formula  symmetry  system  method  remark  result
MnCaBaO<sub>4</sub>  I4mm, No. 107  on the lattice of BaSrMnO4  vdW-DF  -  largest on-site spin moment 2.494 μ_B
CuCoMg<sub>2</sub>O<sub>6</sub>  R3, No. 146  -  r²SCAN  -  computed band gap 0.00 eV
BaSrMgGa2Bi4  Cm  -  SevenNet-l3i5 (machine-learned potential)  -  softest optical mode frequency at q = 0 (negative if unstable) 28.10 cm⁻¹
CuNi<sub>4</sub>Ti  F-43m, No. 216  at 10 GPa  GGA-PBEsol  -  computed band gap 0.00 eV
Co<sub>3</sub>Ba<sub>2</sub>Sb<sub>2</sub>O<sub>2</sub>  I4/mmm, No. 139  -  rMS-RPBEl  doubtful  net magnetic moment μ 0.21 μB per atom
NiBaGe<sub>2</sub>  Cmcm, No. 63  -  vdW-DF3-opt2  -  electronic density of states near the Fermi level (within about 0.2 eV) 0.637 states/eV per atom
Cr<sub>3</sub>WNb<sub>4</sub>N<sub>4</sub>  Amm2, No. 38  -  MACE-MPA-0 (machine-learned potential)  -  formation energy from the elements -0.72 eV/atom
CoFe<sub>3</sub>VZr  R3m, No. 160  -  GGA-PBEsol  doubtful  net magnetic moment μ 0.00 μB per atom